DFT results

Ti2CSe [#194] was studied in r2SCAN, where its formation energy per atom equals -1.22 eV atom⁻¹.
LuYAl2O6 [#26] was studied in PBE, where its formation energy per atom equals -3.27 eV atom⁻¹.
Ag4SiO4 [I-4m2] was studied in r2SCAN, where its formation energy per atom equals -1.02 eV atom⁻¹.
BaFeO3 [#140] was studied in r2SCAN+U, where its formation energy per atom equals -2.16 eV atom⁻¹.
Y3Pt2Sn3 [#63] was studied in r2SCAN, where its formation energy per atom equals -1.08 eV atom⁻¹.
Within r2SCAN+rVV10, AcRhPo [F-43m] is found to have a formation energy per atom of -0.96 eV atom⁻¹.
Rb2TlInH4 [#59] was studied in HSE06, where its formation energy per atom equals -0.11 eV atom⁻¹.
Within r2SCAN+rVV10, RbOH [R3m] is found to have a formation energy per atom of -1.40 eV atom⁻¹. In experiments on RbOH (P21/m), the formation enthalpy is -1.44 eV/atom (298.15 K).
Within HSE06, Li3(BF4)F2 [#5] is found to have a formation energy per atom of -3.03 eV atom⁻¹.
BeAl2C2 [#194] was studied in PBE, where its formation energy per atom equals -0.01 eV atom⁻¹.
Within r2SCAN+U, sodium vanadium trioxide [#63] is found to have a formation energy per atom of -2.38 eV atom⁻¹. In the lab, NaVO3 (C2/c) shows a formation enthalpy of -1145.8 kJ/mol (298 K).
CsRhSn4 [#140] was studied in r2SCAN, where its formation energy per atom equals -0.31 eV atom⁻¹.
potassium tellurate(IV) [#147] was studied in r2SCAN, where its formation energy per atom equals -1.64 eV atom⁻¹.
Within r2SCAN, Lu3Ni3Ga8 [#71] is found to have a formation energy per atom of -0.59 eV atom⁻¹.
Within r2SCAN+U, Ca2MnO3 [#12] is found to have a formation energy per atom of -2.83 eV atom⁻¹.
PbMgSc2O5 [Cmcm] was studied in r2SCAN, where its formation energy per atom equals -2.97 eV atom⁻¹.
Rb2VF4 [#139] was studied in r2SCAN+U, where its formation energy per atom equals -3.03 eV atom⁻¹.
Within r2SCAN+rVV10, AgHgNiCl6 [#7] is found to have a formation energy per atom of -0.79 eV atom⁻¹.
Within r2SCAN+rVV10, PtBrCl [#31] is found to have a formation energy per atom of -0.38 eV atom⁻¹.
Within r2SCAN, BaLaCu4O8 [I-4] is found to have a formation energy per atom of -1.62 eV atom⁻¹.
Within r2SCAN+rVV10, TlCuHfTe3 [Cmmm] is found to have a formation energy per atom of -0.60 eV atom⁻¹.
Within r2SCAN, lithium fluoride [#187] is found to have a formation energy per atom of -3.03 eV atom⁻¹. Experiment gives LiF (Fm-3m) a formation enthalpy of -616 kJ/mol (298.15 K).
Mg2V2O5(OH)3 [#1] was studied in r2SCAN+D3, where its formation energy per atom equals -2.25 eV atom⁻¹.
Within r2SCAN+rVV10, AgTaCl7 [#11] is found to have a formation energy per atom of -1.26 eV atom⁻¹.